Computed values

the aqueous cleavage of the Al-O bond of Al(OH)F(H2O)-OAl(OH)2(H2O) (a cluster model of Al2O3) by F⁻, 3 further explicit waters, etchant at 1 mol/L, a path on which the metal first binds the new group / ωB97M-V/SMD//B3LYP-D4 (remark: this method missed its lab check; includes the metal's uptake of water; the metal may hold too few waters; forms with a further bridge, which can be much lower, were left out) / ΔG(separated reactants → reactant complex) at 25 °C: -5.1 kJ mol⁻¹ / G(TS1) − G(separated reactants) for Al–F bond formation with H transfer at 25 °C: 4.1 kJ mol⁻¹ / Gibbs free energy of the intermediate (bond intact, new non-water ligand on the metal) relative to the separated reactants at 25 °C: -40.9 kJ mol⁻¹ / ΔG$_{TS2}$ relative to the free reactants (Al-O breaking, T = 25 °C): -13.1 kJ mol⁻¹ / Gibbs energy ΔG of the post-reactive complex relative to the reactants at infinite separation (25 °C): -26.5 kJ mol⁻¹
aqueous oxidation of the Si-Si bond of SiH-Si across the dimer of a nine-atom cage cut from Si(100) and capped with H (a cluster model of silicon) by H2O2, stepwise oxidative pathway, 1 M etchant, 3 added explicit waters / ωB97M-V/SMD//B3LYP-D4 (remark: this method missed its lab check) / ΔG(separated reactants → reactant complex) at 25 °C: 24.4 kJ mol⁻¹ / Gibbs free energy of the intermediate (bond intact) relative to the separated reactants at 25 °C: 110.3 kJ mol⁻¹ / ΔG‡ of TS2 measured from the separated reactants at 25 °C (Si–O formation with Si–Si and O–O scission): 120.2 kJ mol⁻¹ / Gibbs energy ΔG of the post-reactive complex relative to the reactants at infinite separation (25 °C): -447.2 kJ mol⁻¹
the aqueous cleavage of the Si-Cl bond of Si(OSiH3)(OH)2-Cl (a cluster model of SiO2 with leftover Cl) by HF2⁻, 3 further explicit waters, etchant at 1 mol/L, associative path / ωB97M-V/C-PCM//B3LYP-D4 (remark: this method missed its lab check) / ΔG(separated reactants → reactant complex) at 25 °C: 0.8 kJ mol⁻¹ / ΔG$_{TS1}$ relative to the sum of the isolated reactants (Si–F bond making, T = 25 °C): 25.1 kJ mol⁻¹ / ΔG$_{IM}$ relative to the sum of the isolated reactants (adduct intermediate, T = 25 °C): -6.4 kJ mol⁻¹ / ΔG$_{TS2}$ relative to the free reactants (Si-Cl breaking, T = 25 °C): -7.4 kJ mol⁻¹ / Gibbs energy ΔG of the post-reactive complex relative to the reactants at infinite separation (25 °C): -57.3 kJ mol⁻¹
aqueous reaction GeH$_{3}$-OH + HCl (Ge-O bond cleavage), microsolvated by 3 additional H2O, c(preassociated etchant) = 1 mol/L, associative path / ωB97M-V/SMD//B3LYP-D4 (remark: this method missed its lab check) / ΔG(separated reactants → reactant complex) at 25 °C: 8.0 kJ mol⁻¹ / G(TS1) − ΣG(isolated reactants) at 25 °C (Ge–Cl bond formation and 2 H transfers): 26.4 kJ mol⁻¹ / ΔG$_{IM}$ relative to the sum of the isolated reactants (adduct intermediate, T = 25 °C): -4.2 kJ mol⁻¹ / Gibbs energy ΔG of the post-reactive complex relative to the reactants at infinite separation (25 °C): -6.3 kJ mol⁻¹